DFT results

a Si vacancy near the interface of HfO2/SiO2 on Si(001), 3.0 Å into the Si from interface 1, the upper (001) face of Si against SiO2, at a site bonded to 4 Si by HISS (remark: one site in one model; shallow levels aren't counted; a nearby site is lower; a lower state of another sort isn't counted) -> stable charge with the Fermi level at the VBM of Si 1 e, stable charge with the Fermi level at the CBM of Si -1 e
antimony on the silicon site near the Si₄O₅N₂/silicon(001) interface, interface 2, depth 1.2 Å into a-Si₄O₅N₂, CN(N) = 1, CN(O) = 3 by DFT-r2SCAN (remark: one site in one model; shallow levels aren't counted) -> stable charge with the Fermi level at the VBM of Si 1 e, stable charge with the Fermi level at the CBM of Si -1 e
H interstitial close to the Si(001)/SiO₂ interface, z = 0.4 Å into a-SiO₂ (z = 0 at interface 1), nearest bonded atoms 1 O at q = +1 and 1 Si at q = -1 by TASK (remark: one site in one model; shallow levels aren't counted; its rebonding leaves an atom further out short of a bond) -> stable charge with the Fermi level at the VBM of Si 1 e, stable charge with the Fermi level at the CBM of Si -1 e
Si monovacancy near the interface between HfO₂ and Si(001), 0.3 Å into the Si from interface 2, the lower (001) face of Si against HfO2, at a site bonded to 2 O + 2 Si by TASK (remark: one site in one model; shallow levels aren't counted; includes a wider rearrangement of the stack) -> stable charge with the Fermi level at the VBM of Si 2 e, stable charge with the Fermi level at the CBM of Si 0.00 e
H_i near the interfaces of the Hf₀.₅Zr₀.₅O₂/SiO₂/Si(001) stack, amorphous SiO₂ side, 1.3 Å from Si/SiO₂ interface 1 at the upper Si(001) face, +1 charge state bonded to 1 Si, -1 state to 1 Si by DFT-HSE06 (remark: one site in one model; shallow levels aren't counted; its rebonding leaves an atom further out short of a bond; its depth differs with its charge) -> stable charge with the Fermi level at the VBM of Si 1 e, stable charge with the Fermi level at the CBM of Si -1 e